Calculated properties

C_O + H near the interface of amorphous SiO2 on amorphous InGaZnO4, in the amorphous InGaZnO4, 6.4 Å away from interface 2 by DFT-r2SCAN (remark: one site in one model; includes a wider rearrangement of the stack; an unsure charge correction; its depth differs with its charge; not checked against measurements) -> Eb (positive if bound) vs. interstitial H 6.0 Å into amorphous InGaZnO4, EF at the valence band maximum of amorphous InGaZnO4 -0.22 eV, binding energy relative to interstitial H 6.0 Å into amorphous InGaZnO4, bound positive, midgap Fermi level of amorphous InGaZnO4 -0.22 eV, binding energy of H relative to interstitial H at 6.0 Å into the amorphous InGaZnO4, positive for bound, EF at the a-InGaZnO4 CBM 0.30 eV